Simulation summary

Within r²SCAN+rVV10, the reaction Al-O + HBr → Al-Br + H-O of one molecule with one Al-O bond in amorphous Al2O3 (at one 1.72 Å bond picked for a low product, with the attacked Al bonded to 4 O, and the leaving O to 3 Al at angles of 127° and 148° to the bond, in the product) (remark: a learned potential made the glass; other bonds change too; the molecule falls apart with no barrier; the attacked bond doesn't fully break) is found to have a Bader charge of the attacked Al of 2.49 e, a Bader charge of the leaving O of -1.51 e, a Bader charge of the molecule's Br of -0.80 e and a Bader charge of the transferred H of 0.64 e.